{"formula": "scheelite-type sodium perrhenate (101)", "xc": "r²SCAN", "surface energy γ [J/m2]": 0.23}
{"formula": "NiFeV6", "sg": "Pm-3, no. 200", "xc": "r²SCAN", "maximum local magnetic moment [Bohr magnetons]": 1.48, "saturation magnetization [T]": 0.00, "unsigned degree of spin polarisation at E_F [%]": 0.00, "energetic preference for ferromagnetism over the lowest-lying alternative ordering [meV per magnetic atom]": -9}
{"formula": "Sr4H7", "sg": "Pm, no. 6", "xc": "r²SCAN", "remark": "the magnetic order is undecided", "maximum local magnetic moment [Bohr magnetons]": 0.04, "saturation magnetization [T]": 0.06}
{"formula": "Co2Fe7", "sg": "P-3m1, no. 164", "xc": "r²SCAN", "shear modulus [GPa]": 100, "Young's modulus E [GPa]": 255}
{"formula": "Ti2S3", "sg": "C2/m", "xc": "r²SCAN", "remark": "the magnetic order is undecided", "magnetic moment per atom [μ_B/atom]": 0.00}
{"formula": "ordered Sr0.75Ca0.25O", "sg": "Pm-3m, no. 221", "xc": "r²SCAN", "volume [Å³ per atom]": 16.4}
{"formula": "Heusler SnPd2Tm", "xc": "r²SCAN+rVV10", "B_0 [GPa]": 132}
{"formula": "Ti8ON7", "sg": "Fm-3m, no. 225", "xc": "r²SCAN", "shear modulus [GPa]": 186.1, "Young's modulus E [GPa]": 458}
{"formula": "CuZr2Si", "sg": "P21/m, no. 11", "xc": "r²SCAN", "volume [Å³ per atom]": 17.8}
{"formula": "Ni4LaSi", "sg": "Cmmm, no. 65", "xc": "r²SCAN", "D_calc [g/cc]": 7.84, "decomposition energy ΔE_d (compound minus competing phases) [meV atom⁻¹]": -16, "DOS(E_F) [per eV per atom]": 0.64}
{"formula": "Ba4Ir3O10", "sg": "Cmce", "xc": "r²SCAN", "E_f [eV/atom]": -1.97}
{"formula": "HoGaO3", "sg": "Pnma", "xc": "AMSET (on r²SCAN's bands)", "electron mobility μ_n in the solar cell [cm2/V·s]": 96.3, "hole mobility μ_p in the solar cell [cm2/V·s]": 3.7}
{"formula": "Al6WGe", "sg": "P3, no. 143", "case": "spin-restricted", "xc": "r²SCAN", "D_calc [g/cc]": 5.53, "atomization energy per atom [eV/atom]": 4.22, "DOS(E_F) [per eV per atom]": 0.258}
{"formula": "InSm4Se2 (023)", "sg": "Cmcm, no. 63", "xc": "r²SCAN+rVV10", "WF [eV]": 2.96}
{"formula": "gamma′-PdFe3N", "xc": "r²SCAN", "shear modulus [GPa]": 51, "Young's modulus E [GPa]": 141}
{"formula": "NbNi", "sg": "Cmcm", "xc": "r²SCAN", "shear modulus [GPa]": 55, "Young's modulus E [GPa]": 151, "measured": "NbNi (amorphous): Young's modulus 132 GPa (298 K)"}
{"formula": "SmHO", "sg": "P4/nmm, no. 129", "xc": "r²SCAN", "D_calc [g/cc]": 6.78, "decomposition energy ΔE_d (compound minus competing phases) [meV atom⁻¹]": 8}
{"formula": "Ge5Te6", "sg": "R-3m, no. 166", "xc": "r²SCAN+D4", "volume [Å³ per atom]": 27.6}
{"formula": "antiperovskite SnFe3C", "xc": "r²SCAN", "E_f [eV/atom]": 0.17}
{"formula": "AlAcO3", "sg": "Pm-3m, no. 221", "xc": "HSEsol", "calculated lowest direct bandgap [eV]": 5.50, "D_calc [g/cc]": 8.97}
{"formula": "Al2Ba3P4", "sg": "Pnma, no. 62", "xc": "HSE06", "calculated lowest direct bandgap [eV]": 2.02}
{"formula": "CdAsP", "sg": "C2", "xc": "evGW0 from r²SCAN", "evGW0 direct band gap [eV]": 1.88}
{"formula": "Mo4Bi2RaO16", "sg": "C2/c, no. 15", "xc": "r²SCAN+rVV10", "shear modulus [GPa]": 28, "Young's modulus E [GPa]": 72}
{"formula": "InRbTe", "sg": "Cmcm, no. 63", "xc": "a learned potential, harmonic, on a structure that the potential relaxed and DFT didn't", "MLIP-predicted lowest ω_opt(Γ) (< 0 if imaginary) [1/cm]": 41, "ω_max(Γ) (MLIP, no LO-TO splitting) [1/cm]": 177, "MLIP-predicted frequency of the softest cell-doubling mode (negative for an unstable mode) [1/cm]": 12, "frequency of the most unstable phonon mode with a machine-learned interatomic potential (negative, or 0 if all modes are stable) [1/cm]": 0, "upper limit of the phonon spectrum predicted by an ML potential [1/cm]": 177, "⟨ω_ph⟩ (ML potential) [1/cm]": 88}
{"formula": "MnAs2O4", "sg": "P42/mbc, no. 135", "xc": "r²SCAN+U", "maximum local magnetic moment [Bohr magnetons]": 4.17, "saturation magnetization [T]": 0.00, "energetic preference for ferromagnetism over the lowest-lying alternative ordering [meV per magnetic atom]": -52}
{"formula": "Co7Ti", "sg": "P-6m2, no. 187", "xc": "r²SCAN", "volume [Å³ per atom]": 11.1}
{"formula": "Cs4CrSe4", "sg": "P42/nmc", "xc": "HSE06", "calculated electronic band gap [eV]": 1.95}
{"formula": "KInO2", "sg": "R-3m", "xc": "r²SCAN", "shear modulus [GPa]": 55, "Young's modulus E [GPa]": 139}
{"formula": "VTiO4", "sg": "P2/c, no. 13", "xc": "r²SCAN+U", "decomposition energy ΔE_d (compound minus competing phases) [meV atom⁻¹]": 30}
{"formula": "Ba3P6O6N8", "sg": "P-3, no. 147", "xc": "diffusion Monte Carlo on cohesion (with LDA's fixed nodes, against r²SCAN)", "DMC correction to the cohesive energy [eV/atom]": -0.03}
{"formula": "Bi2Ag2La (001)", "sg": "P4/nmm, no. 129", "xc": "r²SCAN+rVV10", "WF [eV]": 3.74}
{"formula": "RbHSeO3", "sg": "P-1, no. 2", "xc": "HSE06", "calculated lowest direct bandgap [eV]": 5.97}